Calculated properties

crystal	symmetry	functional	mean bond length between the Cd site and its 4 nearest neighbours [Å]
SrCdIn	C2/m	r2SCAN meta-GGA	3.005